{"formula": "Hf5AlSiC3", "sg": "R3m, rhombohedral", "xc": "SevenNet-0 (machine-learned potential)", "elastic stiffness c44 [GPa]": 75.68, "Poisson's ratio (Voigt–Reuss–Hill average)": 0.306, "polycrystalline P-wave velocity [km s⁻¹]": 4.924, "transverse wave speed cT in a polycrystalline solid [km s⁻¹]": 2.601, "Debye temperature ΘD from the average sound velocity [K]": 346.8}
{"formula": "VMoC2", "sg": "P4/mmm, tetragonal", "case": "(110) biaxial strain, ε = +2.25%", "xc": "DFT-PBEsol", "density of states N(E) averaged over approximately EF ± 0.2 eV [states/eV per atom]": 0.605, "mean Fermi velocity ⟨vF⟩ [10⁵ m/s]": 5.033}
{"formula": "CoNiSi2", "sg": "Pmn2_1, orthorhombic", "case": "(001) biaxial strain, ε = +1%", "xc": "DFT-r2SCAN", "density of states N(E) averaged over approximately EF ± 0.2 eV [states/eV per atom]": 0.311}
{"formula": "InBP2", "sg": "P-4m2, tetragonal", "xc": "PBEsol+D3(BJ)", "ΔEf [eV atom⁻¹]": 0.1}
{"formula": "moissanite-6H (SiC)", "lab value": "SiC (cubic, F-43m): smallest direct gap = 6.0 eV (300 K)", "xc": "PBE0", "computed lowest direct bandgap [eV]": 4.883}
{"formula": "wurtzite BP", "case": "(0001) biaxial strain, ε = +0.5%", "lab value": "unstrained BP (zincblende, F-43m): electron mass = 0.67 m_e (300 K)", "xc": "DFT-r2SCAN", "electron band mass [m₀]": 0.34}
{"formula": "Ga4Al3N4P3", "sg": "Cm, monoclinic", "xc": "DFT-PBEsol", "lattice parameter along the a axis [Å]": 11.35, "cell parameter along the b axis [Å]": 3.445, "unit cell dimension c [Å]": 10.31, "mass density [g/cm3]": 4.207, "mean nearest-neighbour distance [Å]": 2.016, "interaxial angle β in the conventional cell [deg]": 95.00}
{"formula": "alpha-Sn", "sg": "Fd-3m, cubic", "case": "uniaxial strain ∥ [001]: +1.6%, transverse dimensions constant", "xc": "DFT-PBEsol", "mean nearest-neighbour distance [Å]": 2.839, "shortest Sn–neighbor distance in the first coordination shell [Å]": 2.839, "maximum first-shell bond length around tin [Å]": 2.839}
{"formula": "In3PAs2", "sg": "C222, orthorhombic", "xc": "MACE-MPA-0 (machine-learned potential)", "ΔEf [eV atom⁻¹]": -0.2}
{"formula": "ScPb2TaO6", "sg": "Amm2, orthorhombic", "case": "(001) biaxial strain, ε = +1%", "xc": "DFT-r2SCAN", "E(ε) − E(0) [meV atom⁻¹]": 2.331, "mean biaxial stress (tension positive) [GPa]": 2.666}
{"formula": "Ca6PSbCl6", "sg": "P4/mmm, tetragonal", "case": "cell parameters taken from Ca6PAsCl6", "xc": "HSE06@PBE", "computed lowest direct bandgap [eV]": 2.660}
{"formula": "Fe2PCl", "sg": "P4mm, tetragonal", "case": "-1% [110] uniaxial strain", "xc": "DFT (LDA)", "density of states N(E) averaged over approximately EF ± 0.2 eV [states/eV per atom]": 0.709, "mean Fermi velocity ⟨vF⟩ [10⁵ m/s]": 2.349, "spin polarization around the Fermi energy [%]": -27.22, "highest spin magnetic moment among all atomic sites [μ_B]": 2.009}